Computed values

| Compound | Symmetry | Functional | Result |
|---|---|---|---|
| HfGeVN₄ | #91 | DFT-r2SCAN | theoretical density 7.73 g cm⁻³; crystal binding energy relative to isolated atoms 5.82 eV atom⁻¹; Fermi-level density of states 0.048 per eV per atom |
| Rb₂Zn₂As₂Br | #139 | DFT-r2SCAN | cell volume per atom 27.1 A^3/atom |
| WIrGe₃ | #116 | r2SCAN+rVV10 | elastic shear modulus 77 GPa; elastic modulus 201 GPa |
| Rb₃TlZn₆O₈ | #4 | DFT-r2SCAN | theoretical density 5.81 g cm⁻³; formation energy ΔE_cp relative to the most competing phases 28 meV per atom |